DFT results

## sliding vdW homobilayer of GaS (0° twist, initial stacking AbbA BccB, final stacking AbbA CaaC), stacking listed bottom to top, anions in uppercase
r²SCAN+rVV10 results
remark: not checked against measurements
change in the electrostatic potential step (top vacuum minus bottom vacuum): 20.5 mV
2D ferroelectric polarization (half the magnitude of the out-of-plane dipole change per area on switching): 0.091 pC/m
interlayer binding energy: 15.27 meV/Å^2
energy barrier to lateral sliding of the layers: 13.23 meV per unit cell
activation energy per unit area for layer sliding: 1.194 meV/Å^2
monolayer C11^2D: 97.3 N/m

## antiparallel HfSe2 homobilayer switching from AbC AcB to AbC BaC stacking by interlayer sliding, under +2% biaxial strain, stacking listed bottom to top, anions in uppercase
HSE06-D3(BJ) on r²SCAN+rVV10 geometries results
remark: not checked against measurements
change in the electrostatic potential step (top vacuum minus bottom vacuum): -77.5 mV
2D ferroelectric polarization (half the magnitude of the out-of-plane dipole change per area on switching): 0.343 pC/m